r2SCAN + Landauer transport predicts that the MnP-type NiSi(010) / 3.5 O atoms per nm² / MnP-type NiSi(010) junction (listed from the bottom up, close-packed rows parallel) (remark: this method missed its lab check on sharp joins of pure metals; an idealized interface; a lower structure may exist) has an AR of 1.30 fΩ m², a mean electron reflection probability of 42.0 % and a ballistic Landauer conductance per unit area of 0.3234 ×10¹⁵ S/m².
LAK + Landauer transport gives the bcc Mo(110)/B/bcc Mo(110) junction with 12.5 B atoms per nm² (sequence from the lowest layer up, close-packed atomic rows parallel to each other) (remark: the same calculation in r2SCAN missed its lab check on sharp joins of pure metals; an idealized interface) an AR of 1.95 fΩ m², a mean electron reflection probability of 68.6 % and a ballistic Landauer conductance per unit area of 0.3509 ×10¹⁵ S/m².
r2SCAN + Landauer transport gives the CsCl-type RuAl(110) / about 10 Å of melt-quenched Ta3SiN2 / CsCl-type RuAl(110) junction (mean over 3 small models, layers listed bottom up, close-packed rows aligned) (remark: this method missed its lab check on sharp joins of pure metals; a learned potential made the glass; it has moments that may be an artifact) an AR of 4.24 fΩ m².
PBEsol + Landauer transport gives the bcc Mo(001) / bcc W(001) junction (bottom-up layer order, up to 0.3% applied strain, close-packed rows parallel) (remark: the same calculation in r2SCAN missed its lab check; an idealized interface) an AR of 0.221 fΩ m², an electron reflection coefficient R (mean), bottom Mo side incidence of 30.8 %, a mean electron reflection probability for incidence from the upper W of 8.13 % and a ballistic Landauer conductance per unit area of 0.8813 ×10¹⁵ S/m².
PBEsol + Landauer transport predicts that the FeB-type TiSi(010) / 4 atomic planes of hcp Ru(0001) / FeB-type TiSi(010) junction (written from the bottom layer up, lattice-matched with 3:15:3 surface cells, strains up to 2.1%, close-packed rows misoriented by 8° at the lower interface and 8° at the upper) (remark: the same calculation in r2SCAN missed its lab check on sharp joins of pure metals; an idealized interface; a lower structure may exist) has an AR of 7.28 fΩ m², a mean electron reflection probability of 65.6 % and a ballistic Landauer conductance per unit area of 0.09005 ×10¹⁵ S/m².
r2SCAN + Landauer transport gives the planar fault in IrAl (CsCl prototype, starting configuration 1/2[1 1̄ 1](1 2 1) APB, resulting shift ≈ [0.34 -0.32 0.29]) (remark: this method missed its lab check on pure metals' clean boundaries; it slid to another displacement vector as it relaxed) an AR of 6.03 fΩ m², a mean electron reflection probability of 65.3 % and a ballistic Landauer conductance per unit area of 0.1082 ×10¹⁵ S/m².
PBEsol + Landauer transport gives the Σ41 (443)[1-10] symmetric tilt grain boundary in CsCl-type RhAl (remark: the same calculation in r2SCAN missed its lab check on pure metals' clean boundaries; a lower structure may exist) an AR of 3.73 fΩ m², a mean electron reflection probability of 61.6 % and a ballistic Landauer conductance per unit area of 0.1650 ×10¹⁵ S/m².
PBEsol+SOC + Landauer transport predicts that the hcp Ru(0001) / AlAu2-terminated P21/m AuAl(101) junction (listed bottom to top, common cell with 10:2 surface unit cells, peak strain 2.7%, successive crystals' close-packed directions rotated 8°) (remark: the same calculation in r2SCAN missed its lab check on sharp joins of pure metals; an idealized interface; may not be converged) has an AR of 2.28 fΩ m², an electron reflection coefficient R (mean), bottom Ru side incidence of 82.5 %, a mean reflection probability, electrons incident from upper AuAl of 50.3 % and a ballistic Landauer conductance per unit area of 0.2906 ×10¹⁵ S/m².
PBEsol + Landauer transport gives the fcc Cu(111) / Si-terminated fluorite CoSi2(111) junction (listed bottom to top, common cell with 7:3 surface unit cells, peak strain 1.4%, successive crystals' close-packed directions rotated 11°) (remark: the same calculation in r2SCAN missed its lab check on sharp joins of pure metals; an idealized interface) an AR of 1.68 fΩ m², an electron reflection coefficient R (mean), bottom Cu side incidence of 67.3 %, a mean reflection probability, electrons incident from upper CoSi₂ of 55.8 % and a ballistic Landauer conductance per unit area of 0.3657 ×10¹⁵ S/m².
LAK + Landauer transport gives the Σ3 (111)[1-10] symmetric tilt grain boundary in fluorite NiSi2 (remark: the same calculation in r2SCAN missed its lab check on pure metals' clean boundaries) an AR of 5.23 fΩ m², a mean electron reflection probability of 74.2 % and a ballistic Landauer conductance per unit area of 0.1420 ×10¹⁵ S/m².
LAK + Landauer transport predicts that the asymmetric 52.2° grain boundary (3 -4 0)/(2 -11 10) (Σ75) in bcc W (remark: the same calculation in r2SCAN missed its lab check) has an AR of 2.00 fΩ m², a mean electron reflectivity seen from the (3 4̄ 0) grain of 58.8 %, a mean electron reflectivity seen from the (2 1̄1 10) grain of 58.6 % and a ballistic Landauer conductance per unit area of 0.2929 ×10¹⁵ S/m².
LAK + Landauer transport predicts that the Σ21 (4-21)[11-2] symmetric tilt grain boundary in fcc Ir (remark: the same calculation in r2SCAN missed its lab check) has an AR of 0.632 fΩ m², a mean electron reflection probability of 55.8 % and a ballistic Landauer conductance per unit area of 0.8831 ×10¹⁵ S/m².